GGA-PBE predicts that Ge3Si3N8 in C2 (+2.4% biaxial strain in the (010) plane) has an electron effective mass of 0.32 electron masses.
r²SCAN+rVV10 predicts that CaSn2ZnO4 in P4mm has an electron effective mass of 0.70 electron masses.
r²SCAN+D3(BJ) predicts that a two-dimensional structure of Sb2SSeI2 (-1.5% biaxial strain in its plane) (remark: doubtful) has an electron effective mass of 0.56 electron masses.
GGA-PBEsol predicts that MgCdZn8O10 in P3m1 (+2% uniaxial strain along [1-100]) (remark: doubtful: the gap is so narrow that the bands may be inverted) has an electron effective mass of 0.15 electron masses.
GLLB-SC predicts that HfZrCl4F4 in P2 (remark: doubtful) has an electron effective mass of 2.74 electron masses.
GGA-PBE predicts that KY2CuS4 in Cmcm (+0.5% biaxial strain in the (001) plane) (remark: doubtful: the differences between the cells may be largely numerical noise or rounding) has an electron effective mass of 0.69 electron masses.
PW91 predicts that lanthanum copper oxysulfide in P4/nmm (+0.5% biaxial strain in the (110) plane) (remark: doubtful) has an electron effective mass of 0.72 electron masses.
BLYP predicts that Mg6SSe5 in R3 has an electron effective mass of 0.21 electron masses.
GGA-PBE gives Hf2ZrSiO8 in I-4m2 an electron effective mass of 0.59 electron masses.
LAK gives KBeSb in P6_3/mmc an electron effective mass of 0.49 electron masses.
r2SCAN meta-GGA predicts that HfSiC2 in P3m1 (remark: doubtful) has an electron effective mass of 0.68 electron masses.
r2SCAN meta-GGA gives AlBN2 in Pmma an electron effective mass of 0.46 electron masses.
GGA-PBEsol predicts that LiGaHf2O6 in Pmm2 has an electron effective mass of 0.54 electron masses.
GGA-PBEsol gives a two-dimensional structure of PtZrTiS6 (on the lattice of HfZrTiS6) an electron effective mass of 1.06 electron masses.
DFT-LDA gives K2TaNbO6 in P4/mmm (+5.4% shear strain between [001] and [100]) (remark: doubtful) an electron effective mass of 0.39 electron masses.
GGA-PBE predicts that LaNbO4 in P-4m2 (remark: doubtful) has an electron effective mass of 0.68 electron masses.
r2SCAN meta-GGA predicts that proustite silver thioarsenite has an electron effective mass of 0.47 electron masses.
PBE+D3(BJ) gives demicheleite-(Br) (bismuth sulfobromide) in Pnma (+1% biaxial strain in the (010) plane) an electron effective mass of 0.39 electron masses.
rev-vdW-DF2 gives Sn2Ge2Se3Te in Pm (remark: doubtful) an electron effective mass of 0.28 electron masses.
r2SCAN meta-GGA gives GeSi2O6 in C2 an electron effective mass of 0.52 electron masses.
rSCAN predicts that cubic potassium zinc fluoride (-2.25% uniaxial strain along [001]) has an electron effective mass of 0.46 electron masses.
GGA-PBE predicts that Mg6SnZnSe8 in C2/m (remark: doubtful: the gap is so narrow that the bands may be inverted) has an electron effective mass of 0.28 electron masses.
PBE+D2 gives GaAlO3 in Cm an electron effective mass of 0.32 electron masses.
PW91 predicts that Na2YAgBr6 in Fm-3m has an electron effective mass of 0.37 electron masses.
r2SCAN meta-GGA gives W3MoO12 in P4 an electron effective mass of 0.28 electron masses.
GGA-PBEsol predicts that Ba2ZrTiO6 in Fm-3m (+1.5% biaxial strain in the (001) plane, other dimensions held) has an electron effective mass of 0.62 electron masses.
GFN1-xTB (tight binding) predicts that WMo3S8 in Pmm2 (+2.4% biaxial strain in the (001) plane, other dimensions held) (remark: doubtful: it relaxed to a cell whose proportions differ from the given one's by over 8%) has an electron effective mass of 0.81 electron masses.
PBE+D3 predicts that Cd5S4Se in R3m (+1.6% biaxial strain in the (10-10) plane, other dimensions held) has an electron effective mass of 0.10 electron masses.
rSCAN gives Ga3AlB2N6 in Cm an electron effective mass of 0.37 electron masses.
mBJ gives Mg3SnGe2Si2N8 in P1 (remark: doubtful) an electron effective mass of 1.48 electron masses.
rev-vdW-DF2 predicts that ZrSnSSe3 in P3m1 (+1.2% biaxial strain in the (0001) plane) has an electron effective mass of 0.43 electron masses.
DFT-LDA predicts that Mg6CdZnSe8 in Cmmm (-1% biaxial strain in the (100) plane) (remark: doubtful: the gap is so narrow that the bands may be inverted) has an electron effective mass of 0.24 electron masses.